First-principles data

Task: estimate the r2SCAN on r2SCAN+rVV10 geometries result for a Cl atom (bonded to Al, and to Ga of the surface) of intact adsorbed AlCl3 on amorphous InGaZnO$_{4}$ surface at a coverage of 6.9 OH per nm² (adsorption density 0.86 nm⁻²) (remark: one small patch, and a learned potential made the glass; the surface is metastable, as it has a lower form; a bond of the surface opens).
Answer: ground-state QTAIM charge of Cl -0.77 e, Cl Bader charge (core-hole state, incl. hole charge) -0.01 e and Bader electron gain ΔN of the adsorbate in response to core ionization (overestimates the transferred charge) 0.17